DFT results

Al8BiP7 in F-43m by a fit to the RPA's screening (on r²SCAN's bands) -> screening wave vector 1.20 Å⁻¹
stannite CuInSe4Zn2 by a fit to the RPA's screening (on r²SCAN's bands) -> screening wave vector 1.20 Å⁻¹
cotunnite hafnium oxide in Pnma by a fit to the RPA's screening (on r²SCAN's bands) -> screening wave vector 1.58 Å⁻¹
alpha-alumina in R-3c by a fit to the RPA's screening (on r²SCAN's bands) -> screening wave vector 1.52 Å⁻¹
AgInSe4Zn2 in I-42m by a fit to the RPA's screening (on r²SCAN's bands) -> screening wave vector 1.19 Å⁻¹
Sr2BeSi2O7 in P-421m by a fit to the RPA's screening (on r²SCAN's bands) -> screening wave vector 1.43 Å⁻¹
MgS3Zn2 in Cmc21 by a fit to the RPA's screening (on r²SCAN's bands) -> screening wave vector 1.25 Å⁻¹
BaSe3 in P-421m by a fit to the RPA's screening (on r²SCAN's bands) -> screening wave vector 1.22 Å⁻¹
HgMgTe2 in I-42d by a fit to the RPA's screening (on r²SCAN's bands) -> screening wave vector 1.09 Å⁻¹
AsCsO6Te in P312 by a fit to the RPA's screening (on r²SCAN's bands) -> screening wave vector 1.33 Å⁻¹
AlInSb2 in P-4m2 by a fit to the RPA's screening (on r²SCAN's bands) -> screening wave vector 1.12 Å⁻¹
Cd2CuGaTe4 in I-4 by a fit to the RPA's screening (on r²SCAN's bands) -> screening wave vector 1.15 Å⁻¹